GaAlS3 (C2/m, #12) was studied in DFT (PBE), where its average first-shell bond length around the S site equals 2.387 Å.
Sr2TiNbO6 (P4/mmm) was studied in DFT (PBE), where its density ρ equals 5.326 g cm⁻³, its nearest-neighbor distance averaged over all atoms equals 2.147 Å, its lattice parameter a equals 4.006 Å, its c-axis length equals 8.005 Å and its ⟨d_NN⟩ (Ti site, 6-fold coordination) equals 1.999 Å.
Within r2SCAN meta-GGA, Zr3Mo2CrN6 (P3m1, #156) (remark: not the ground state; doubtful: it includes the strain energy of another functional's geometry) is found to have a formation energy per atom of -0.96 eV atom⁻¹.
CaInAs (P-62m) was studied in PET-OMAD-S (machine-learned potential) (remark: without LO-TO splitting), where its highest Γ-point phonon frequency equals 247 1/cm.